P4/nmm TaMoN(001) on I4/mmm OsAl2(001)
functional: r2SCAN+rVV10
remark: this method failed a lab check: work of separation
work of separation: 3.99 J/m²

ScB2(11-20)/TbMg(100), fit 2
functional: r2SCAN+rVV10
work of separation: 3.14 J/m²
shortest distance across: 2.61 Å
contact potential: 0.860 eV

Fd-3m HfW2(111) on Fm-3m Au(111)
functional: r2SCAN+rVV10
work of separation: 4.35 J/m²
shortest distance across: 2.66 Å
contact potential: 0.0369 eV

Au(111) deposited on rock salt-structured MgO(110)
functional: r2SCAN+rVV10
remark: this method failed a lab check: a work of adhesion's change between two substrates
work of separation: 1.28 J/m²
work of adhesion (at most twice the metal's surface energy): 1.28 J/m²
contact angle: 87.2 degrees
experimental value: Au on MgO: work of adhesion 0.67 J/m² ((100) face, solid metal particles, ultrahigh vacuum, HRTEM particle shape)

Na3P(0001)/tetragonal BaTiO3(100)
functional: r2SCAN+rVV10
work of separation: 1.37 J/m²
shortest distance across: 2.27 Å
interface dipole: -1.79 eV

Ca4As2O(001)/Lu2O3(100)
functional: r2SCAN+rVV10
work of separation: 1.81 J/m²
shortest distance across: 2.19 Å
interface dipole: 1.80 eV

Pnnm Bi2O2S(011) on P4mm BaTiO3(100)
functional: r2SCAN+rVV10
work of separation: 1.13 J/m²
shortest distance across: 1.89 Å
interface dipole: -1.51 eV

Ni3Sn4(001)/HoTl(100)
functional: r2SCAN+rVV10
work of separation: 2.81 J/m²
shortest distance across: 2.57 Å
contact potential: 0.947 eV

Sn(101)/YRh2(110)
functional: r2SCAN+rVV10
work of separation: 3.13 J/m²
shortest distance across: 2.62 Å
contact potential: -0.0531 eV

Li2AgSb(110)/La2SiO5(010)
functional: r2SCAN+rVV10
work of separation: 1.15 J/m²
shortest distance across: 1.90 Å
interface dipole: 0.960 eV

Au(111)/NiPS3(001)
functional: r2SCAN+rVV10
remark: this method failed a lab check: work of separation
work of separation: 0.511 J/m²

P63/mcm Hf5Ge3(10-10) on F-43m YNiSb(110)
functional: r2SCAN+rVV10
remark: this method failed a lab check: work of separation
work of separation: 2.90 J/m²

Pt5Se4(001)/LaCuO3(10-14)
functional: r2SCAN+rVV10
work of separation: 1.07 J/m²
shortest distance across: 1.74 Å
contact potential: -0.830 eV

WSi2(001)/LaZn(110), fit 2
functional: r2SCAN+rVV10
work of separation: 3.21 J/m²
shortest distance across: 2.49 Å
contact potential: 1.47 eV

MgF2(100)/BaGeF6(01-12), fit 2
functional: r2SCAN+rVV10
work of separation: 0.630 J/m²
shortest distance across: 1.98 Å
interface dipole: 0.784 eV

Ti2AlN(0001)/K2SO4(001), fit 2
functional: r2SCAN+rVV10
remark: this method failed a lab check: work of separation
work of separation: 0.391 J/m²